First-principles data

Task: estimate the r2SCAN meta-GGA result for Ca$_3$Ga$_3$Al intermetallic (space group C2/m, No. 12).
Answer: enthalpy of formation -0.5 eV per atom

Q: What does DFT (PBEsol) give for MgZn2-type YRu$_2$?
A: The enthalpy of formation is -0.3 eV per atom.

Q: What does r2SCAN, from the Fermi surface give for UIr3 (space group Pm-3m)?
A: The ⟨ω$_p$⟩ is 4.48 eV.

Task: estimate the r2SCAN meta-GGA result for Ca$_3$ZrTi$_2$(BO$_3$)$_6$ (space group P$\bar{3}$, No. 147).
Answer: crystal density 3.40 g/cm3, decomposition energy ΔE$_d$ (compound minus competing phases) 11 meV atom⁻¹ and crystal binding energy relative to isolated atoms 6.74 eV per atom

Task: estimate the r2SCAN+rVV10 result for suredaite (PbSnS$_3$).
Answer: V/N 24 Å3/atom

Q: What does r2SCAN meta-GGA give for Ag$_3$AsS$_4$ (space group I$\bar{4}$2m, No. 121)?
A: The magnetic moment is 0.0 Bohr magnetons per atom.

Task: estimate the r2SCAN+rVV10 result for Zr$_5$S$_2$ (zirconium sulfide) (space group C2/c, No. 15).
Answer: crystal density 6.34 g/cm3, decomposition energy ΔE$_d$ (compound minus competing phases) 60 meV atom⁻¹, crystal binding energy relative to isolated atoms 6.20 eV per atom and density of states at the Fermi level 0.57 per eV per atom

Task: estimate the r2SCAN meta-GGA result for Fe7Ga (space group I4/mmm).
Answer: magnetic moment 2.2 Bohr magnetons per atom

Task: estimate the r2SCAN+rVV10 result for the (33-1) surface of Hg3TeSe2 (space group Cc).
Answer: E$_{surf}$ 0.3 J/m²

Q: What does r2SCAN meta-GGA give for CrIr$_3$ intermetallic (space group P6$_3$/mmc, No. 194)?
A: The rigidity modulus is 176 GPa and the E-modulus is 444 GPa.

Q: What does r2SCAN+rVV10 give for Ag2ZnGeS4 (space group Pmn21)?
A: The minimum site-exchange energy of two unlike atoms is 0.43 eV.

Q: What does HSEsol give for SrMg$_3$Cd$_8$Zn$_4$Te$_{16}$ (space group I$\bar{4}$, No. 82)?
A: The calculated band-gap energy (incl. SOC) is 1.69 eV, the crystal density is 5.29 g/cm3 and the decomposition energy ΔE$_d$ (compound minus competing phases) is 46 meV atom⁻¹.